Calculated properties

Calculations on the (001) surface of CoAsTe (space group P213) (14.8 Å film) with DFT (PBEsol) yield a surface energy per unit area of 1.02 J/m².
With DFT (r2SCAN), we obtain for a (101̄0)-oriented Sr₂Ni₃ surface (space group P3̄m1, no. 164) (t_film = 7.0 Å) a density of states N(E) averaged over approximately E_F ± 0.2 eV of 0.764 states/eV per atom, a spin polarization near the Fermi level of -38.10 % and a maximum site-projected spin moment of 0.672 Bohr magnetons.
With DFT (LDA), we obtain for a (101̄0)-oriented Mg₃Y₃PtSi₂ surface (space group P6̄2m, no. 189) (t_film = 18.6 Å) a work function Φ of 2.69 eV.
With DFT (PBEsol), we obtain for K3RbAuBr2Cl (space group Pm) a ΔE_f of -1.42 eV per atom.